Simulation summary

Task: estimate the r²SCAN+rVV10 result for melt-quenched amorphous Ge34Sb15Te51 (remark: a learned potential made the glass; this method failed its lab check; its conductivities tend to be low).
Answer: Allen-Feldman thermal conductivity (100 K) 0.153 W/(m K), Allen-Feldman thermal conductivity (150 K) 0.159 W/(m K), Allen-Feldman thermal conductivity (200 K) 0.162 W/(m K), Allen-Feldman thermal conductivity (250 K) 0.163 W/(m K), Allen-Feldman thermal conductivity (400 K) 0.164 W/(m K) and Allen-Feldman thermal conductivity (500 K) 0.165 W/(m K)

Task: estimate the r²SCAN+rVV10 result for amorphous In39Sn39Ga22 oxide (remark: a learned potential made the glass; this method failed its lab check; its conductivities tend to be low).
Answer: Allen-Feldman thermal conductivity (100 K) 0.451 W/(m K), Allen-Feldman thermal conductivity (150 K) 0.594 W/(m K), Allen-Feldman thermal conductivity (200 K) 0.692 W/(m K), Allen-Feldman thermal conductivity (250 K) 0.760 W/(m K), Allen-Feldman thermal conductivity (400 K) 0.867 W/(m K) and Allen-Feldman thermal conductivity (500 K) 0.899 W/(m K)